First-principles data

- Ti3SiC2 (space group P63/mmc), Sn on C's site: RPBE on r2SCAN geometries (remark: not checked against measurements) solution energy (against bulk Sn and diamond) 7.06 eV
- H interstitial near the amorphous ZrO<sub>2</sub>/amorphous Al<sub>2</sub>O<sub>3</sub> interface, 1.9 Å deep in the amorphous ZrO<sub>2</sub> measured from interface #2, number of bonds: 1 to O for charge +1 e, 2 to Zr for charge -1 e: HSE06 hybrid DFT (remark: one site in one model; this method missed its lab check) transition level above valence band of amorphous ZrO2 (+1/-1) 3.96 eV, transition level below conduction band of amorphous ZrO2 (+1/-1) 1.10 eV, transition level above valence band of amorphous Al2O3 (+1/-1) 3.57 eV, transition level below conduction band of amorphous Al2O3 (+1/-1) 1.87 eV
- added Rh atom in borophosphosilicate glass, 3 B + 2 P per 14 Si, ground-state site in each structural model, averaged over models: DD-PBE0 on r2SCAN geometries (remark: not checked against measurements; the glass is a bond-switching model) transition level above valence band (+3/+2) 0.67 eV, transition level above valence band (+2/+1) 3.15 eV, transition level above valence band (+1/0) 6.78 eV, transition level above valence band (0/-1) 6.81 eV
- tetragonal (P42/nmc) ZrO2 with S on 3.12% of the anion sites, stress-free, Zr32O62S2 cell: HSE06 on r2SCAN+rVV10 geometries (remark: not checked against measurements; the tetragonal cell is distorted, and is tetragonal only on average) calculated band gap (counting any defect levels) 4.0 eV
- low quartz (SiO<sub>2</sub>), hafnium-on-silicon substitution paired with a carbon-on-silicon substitution, most stable geometry for each charge state: DD-r2SCAN (remark: the supercell may bias an open shell's anisotropy; not checked against measurements) slope of the formation energy with tensile biaxial strain in the (001) plane (charge +1, Fermi level at the valence band top) -87 meV/%, slope of the formation energy with tensile strain under uniaxial stress along [100] (charge +1, Fermi level at the valence band top, minimum over orientations) -47 meV/%, slope of the formation energy with tensile strain under uniaxial stress along [100] (charge +1, Fermi level at the valence band top, maximum over orientations) -19 meV/%
- interfacial N dangling bond backed by two Si and one Ga, with H added, in Si<sub>3</sub>N<sub>4</sub> on the polar faces of GaN, 1.4 Å deep in a-Si<sub>3</sub>N<sub>4</sub> on Ga-face GaN (0001), interface 1: HSE06 hybrid DFT (remark: one site in one model) net spin moment (charge state 0) 0.00 μB
- cubic CaF<sub>2</sub>, lanthanum-on-calcium substitution, overall spin moment 1 μB when the defect charge is 0, 0 μB when it is -1, metastable arrangement when it is -1: HISS (remark: a lower electronic state was found; such barriers missed their lab check, and real ones can be far lower) classical capture barrier from the configuration-coordinate curves (electron capture at charge 0) 0.28 eV, Marcus capture barrier (electron capture at charge 0) 0.27 eV
- amorphous GaZnO_x (Ga/Zn = 1/2), O atom (neighbours Ga at 1.85 Å (which has 4 O), Ga at 1.92 Å (4 O), Zn at 1.96 Å (4 O); 2.76 Å from the defect) at an O vacancy (charge 0; the missing O was bonded to 2 Ga and 1 Zn; nearest metals Zn at 1.5 Å, Ga at 1.9 Å, Ga at 2.4 Å, Zn at 3.2 Å and Zn at 3.4 Å), convolved with a 1 eV broadening function, energies calibrated on the observed peak of ZnO: r2SCAN with half a core hole (remark: not checked against measurements; a learned potential made the glass) peak cross-section of the O K-edge absorption (1st of 3 peaks) 1.08 Mb, peak cross-section of the O K-edge absorption (2nd of 3 peaks) 1.10 Mb, peak cross-section of the O K-edge absorption (3rd of 3 peaks) 0.62 Mb
- H-decorated V_O near the interface of amorphous Al<sub>2</sub>O<sub>3</sub> on ZnO(11-20), located in ZnO, interface 1 at a distance of 0.5 Å: HISS (remark: one site in one model; not checked against measurements) binding energy (positive if bound) relative to a free H atom (charge +1 before and after) 3.64 eV, binding energy (positive if bound) relative to a free H atom (Fermi level at the CBM of ZnO) 2.76 eV
- gaseous SnCl(NH2)2, name: diamidochlorotin: binary-encounter-Bethe (BEB) theory on G0W0 levels//ωB97X-D3(BJ) (remark: this method missed its lab check) peak total electron-impact ionization cross section 13.4 Å²
- bulk diffusion of Cu in fcc Au: RPBE (remark: the same calculation in r2SCAN missed its lab check) migration barrier of the pair of substitutional Cu and a vacancy on Au sites 0.49 eV
- unterminated 4H-SiC(11-20) surface, surface Si atom (bonded to 3 C, and to O of the adsorbate; level with the adsorbate-free surface's top heavy atom; one of 2 alike) beside reacted acetylacetone (enol) (split into C5H7O2 (on C and Si) and H (on C)), surface coverage 0.93 nm⁻²: r2SCAN+rVV10 (remark: other products may be lower) shortest bond length Si-C 1.82 Å, longest bond length Si-C 1.94 Å, bond length Si-O (to the adsorbate) 1.66 Å
- Y adatom on suspended single-layer 1H-MoS<sub>2</sub> with a single Nb_Mo substitution: rev-vdW-DF2 on r2SCAN+rVV10 geometries (remark: not checked against measurements; assumes that the spin changes freely) barrier to pass through the sheet from where it lands 5.62 eV
- near-interface B–H complex (B on the Si site) in SiO<sub>2</sub>/Si(001), Si side of interface 1, d = 7.8 Å: HISS (remark: one site in one model; shallow levels aren't counted) stable charge across the gap of Si 0.00 e
- ordered Hf<sub>0.5</sub>Zr<sub>0.5</sub>O<sub>2</sub> (space group #7), antimony-on-hafnium substitution, spin magnetic moments of 0 and 1 μB in charge states +1 and 0, respectively: DD-r2SCAN (remark: one charge is never the lowest (negative U); such values missed their lab check) vertical emission energy if radiative (electron capture at charge +1) 0.64 eV, vertical photoionization energy (electron release from charge 0) 3.89 eV
- layered hexagonal (held flat) Al0.67Sc0.33N with Ca on 8.33% of the cation sites and Si on 8.33% of the cation sites, stress-free, one quasi-random Al24Sc16Si4Ca4N48 cell: r2SCAN meta-GGA (remark: not checked against measurements) lattice constant a 3.510 Å, lattice constant c 4.301 Å
- tetragonal Os<sub>2</sub>Al<sub>3</sub> (space group #139), isolated [110] nanowire with a diameter of 0.44 nm, made, 5 atoms per unit cell, composition Al<sub>3</sub>Os<sub>2</sub>: PBEsol on rescaled r2SCAN geometries (remark: partly reconstructed from the ideal cut) density of states at the Fermi level 0.526 states/(eV atom)
- reaction Si3H8* → SiH3SiH2* + SiH3* on Si-terminated PtSi(011) (axes b < a < c) precovered with 15.8 Si per nm², supercell area of 1.58 nm²: rev-vdW-DF2 (remark: not checked against measurements; the surface itself rearranges; the layer rearranges into a lower form than its reference; the search may have missed a lower arrangement of the layer) reaction energy (each species adsorbed separately) -1.47 eV
- a shorted capacitor of wurtzite Al0.75Y0.25N (0001) between Zr(0001) electrodes, 8 cation planes thick, ordered alloy with zigzag chains of the rarer cation, hcp Zr strained to fit the film, single domain: r2SCAN+rVV10 (remark: this method missed its lab check; an interface reacted; a band edge is near the Fermi level in r2SCAN+rVV10, so carriers may spill into the film; includes any change in the interface's bonding) change in the electron barrier on polarization switching (pointing away from the electrode minus toward it) -1.23 eV, effective screening length -0.045 Å
- the reaction Ir(CH2CHCH2)3* + O* → Ir(CH2CHCH2)2(CH2CCH2)* + OH* on Ir(111) precovered with 7.4 O per nm², 1.61 nm² cell: optB88-vdW//rev-vdW-DF2 (remark: the same calculation in rev-vdW-DF2 missed its lab check on clean surfaces' barriers; the barrier may be too low, as DFT didn't follow the whole path) activation barrier from the separately adsorbed reactants 0.64 eV
- a free-standing (001) film of 6 cation layers cut from polar orthorhombic (Pca21) ZrO2, polar axis c, 1×2 cell, with 2 × (OH⁻ added on the positive face and H⁺ added on the negative face), doped with 2 Gd for Zr and 1 O vacancy per 53 Å² cell, dopants in the outermost cation layer at the polarization's negative face: r2SCAN on r2SCAN+rVV10 geometries (remark: not checked against measurements; includes a lasting rearrangement of the host; sensitive to the arrangement of H) change on doping in the vacuum-level step (polarization's positive face minus polarization's negative face) -0.82 eV
- amorphous InGaO_x (In/Ga = 2/1), In atom (bonded to 5 O; to 6 O without the defect; 2.97 Å from the defect) at interstitial H (charge +1; as a hydroxyl; nearest metals In at 2.4 Å, In at 2.4 Å, In at 3.0 Å, Ga at 3.1 Å and Ga at 3.1 Å): r2SCAN meta-GGA (remark: such values missed their lab check, which had only other elements; a learned potential made the glass; the sign means little, as η is near 1) quadrupole coupling C_Q of ¹¹⁵In -345 MHz, field-gradient asymmetry η 1
- interstitial H near the interface of SiO2 on relaxed Si0.25Ge0.75(001), 1.2 Å into the amorphous SiO2 from interface 2, bonded to 1 Ge at charge +1, bonded to 1 Si at charge -1, Fermi level at the VBM of Si0.25Ge0.75, against H2 molecules: r2SCAN meta-GGA (remark: one site in one model; its rebonding leaves an atom further out short of a bond; its depth differs with its charge; not checked against measurements) formation energy (charge -1) 1.16 eV
- aqueous oxidation of the Si-P bond of SiH2(OH)-PH2 (a cluster model of phosphorus-doped silicon) by peracetic acid with HF, 3 extra explicit H2O, preassociated etchant at 1 mol/L, multistep oxidation: PBE0-D3(BJ)/SMD//B3LYP-D4 (remark: this method missed its lab check; the change with temperature is unreliable; a lower path may exist) log10 of the Eyring rate per bond in s⁻¹ (80 °C, 1 mol/L of preassociated etchant) 0.3
- Ru(10-10) with 1.1 Cl per nm² on its terrace, etch step *RuCl2 + *Cl → RuCl3(g) (the Ru is an adatom, and takes Cl from the terrace), 0.92 nm² cell: r2SCAN+rVV10 (remark: not checked against measurements; its electronic state is in doubt; r2SCAN+rVV10's magnetism here may be an artefact; the open-shell product is less sure) overall barrier (largest rise from any state to a later one, desorption included) 7.30 eV
- the Σ3 (111)[1-10] symmetric tilt grain boundary in fluorite CoSi2, pulled along its normal at 0 K with the lateral lattice held, 30-site bicrystal 3.8 Å across at its narrowest with boundaries 15 Å apart, 450 eV cutoff, strain counted from the clean bicrystal's length, tension positive: RPBE (remark: a lower structure of the boundary may exist; the cell has a further fault beside this boundary) normal stress (at 0% strain) -0.7 GPa, normal stress (at 3% strain) 7.7 GPa, normal stress (at 6% strain) 14.5 GPa, normal stress (at 9% strain) 19.4 GPa, normal stress (at 12% strain) 22.5 GPa, normal stress (at 15% strain) 24.6 GPa
- o-HfO<sub>2</sub> (space group #29), yttrium-on-hafnium substitution paired with a lanthanum-on-hafnium substitution, charge -1, spin 1/2, about C1 symmetry, nucleus: La with 8 O at 2.29 to 3.08 Å, part of the defect, 2.29 Å from the atom with the most spin: HSE06 hybrid DFT (remark: this charge is never the stable one; the electron may be partly the host's own) net spin on the atom (in its Voronoi cell) 0.035 electrons, net s spin on the atom (in its PAW sphere) 0.004 electrons, net p spin on the atom (in its PAW sphere) 0.022 electrons, net d spin on the atom (in its PAW sphere) 0.007 electrons, net f spin on the atom (in its PAW sphere) 0.005 electrons
- C_O with added H near the a-HfO<sub>2</sub>/a-InGa<sub>3</sub>Zn<sub>2</sub>O<sub>8</sub> interface, z = 6.8 Å into amorphous InGa<sub>3</sub>Zn<sub>2</sub>O<sub>8</sub>, with z = 0 at interface 2: HSE06 hybrid DFT (remark: one site in one model) net spin moment (charge state -1) 0.00 μB
- surface reaction Rh(CH<sub>2</sub>CHCHCH<sub>2</sub>)* + O* ⟶ Rh(CH<sub>2</sub>CHCHCH)* + OH* on the Rh(100) slab: rev-vdW-DF2 C-H distance in the transition state (breaking bond) 1.40 Å, H-O distance in the transition state (forming bond) 1.20 Å, magnitude of the transition state's imaginary frequency (rigid slab) 1368 cm-1, net Bader charge on the adsorbate in the transition state -0.64 e, zero-point correction to the forward barrier -0.15 eV
- zincblende ZnS(110) surface with one H<sub>2</sub>S adsorbed per surface Zn atom and 1/3 of the molecules dissociated to SH + H, band of the wag of SH2 bonded to Zn (mixed with the rock of SH2 bonded to Zn; the lower in wavenumber of 2 such; one mode per cell) at the reacting site after the step S-H* + HfCl4 → S-HfCl3* + HCl, 1.2 nm² surface cell: r2SCAN+rVV10 (remark: the product may have lower forms) harmonic wavenumber 454 cm-1, harmonic wavenumber with D in place of H 334 cm-1
- GaN(0001) with 0.75 ML F (relative to top-layer Ga) and 7.6 HF nm⁻² adsorbed, removal of one surface atom as GaF3(g), 1.05 nm² supercell: RPBE//r2SCAN+rVV10 (remark: not checked against measurements; a rebuilt layer, which a real surface needn't reach; an upper bound; the polar slab has an unscreened field) removal energy (at the easiest site found, with any ligands taken from the surface) 0.86 eV
- sixfold-coordinated site on GaF<sub>3</sub>(01-12), reaction Ga(Me2amd)3* → Ga vacancy + Ga(Me2amd)3(g) (Me2amd = N,N'-dimethylacetamidinate) at a top Ga atom (originally bonded to 6 F), 2.01 nm² supercell: ωB97M-V//r2SCAN+rVV10 (remark: not checked against measurements; a state may be metastable) desorption energy of the etch product 4.85 eV